Calculated properties

Within HSE, a sheet of NiBr<sub>2</sub> (nickel bromide) (at the lattice parameters of NiCl<sub>2</sub>) is found to have an electron affinity χ of 3.82 eV.

Within r²SCAN, a sheet of CoCl<sub>2</sub> (cobalt chloride) (+1.2% equibiaxial in-plane strain) is found to have an electron affinity χ of 5.38 eV.

A sheet of BiSb5Te9 (+2% uniaxial strain in its plane, at right angles to a shortest lattice vector) was studied in LAK, where its electron affinity χ equals 4.45 eV.

Within GGA-PBEsol, a sheet of GeScSbTe<sub>4</sub> (remark: doubtful) is found to have an electron affinity χ of 5.03 eV.

A sheet of PtSn<sub>2</sub>S<sub>2</sub>Se<sub>4</sub> (+3.2% equibiaxial in-plane strain) was studied in HSE06@PBE (remark: doubtful), where its electron affinity χ equals 4.57 eV.

Within RPBE+D3+SOC, a sheet of GaS (gallium(II) sulfide) is found to have an electron affinity χ of 3.58 eV.

A sheet of ZrS<sub>2</sub> (zirconium disulfide) was studied in HSEsol, where its electron affinity χ equals 5.07 eV.

Within GGA-PBE, a sheet of Mo<sub>2</sub>SSe<sub>3</sub> (in-plane uniaxial ε = +2%, ⊥ shortest lattice translation) (remark: doubtful) is found to have an electron affinity χ of 4.00 eV.

Within GGA-PBE, a sheet of Hf<sub>2</sub>SSe<sub>2</sub>Te (remark: doubtful) is found to have an electron affinity χ of 5.07 eV.

A sheet of GaIn<sub>5</sub>Te<sub>2</sub>Se<sub>4</sub> was studied in LAK (remark: doubtful), where its electron affinity χ equals 4.01 eV.

Within GGA-PBE, a sheet of VSSe (at the lattice parameters of MoSSe) (remark: doubtful) is found to have an electron affinity χ of 5.76 eV.

A sheet of W<sub>2</sub>Se<sub>3</sub>Te (-2% equibiaxial in-plane strain) was studied in GGA-PBE (remark: doubtful), where its electron affinity χ equals 3.69 eV.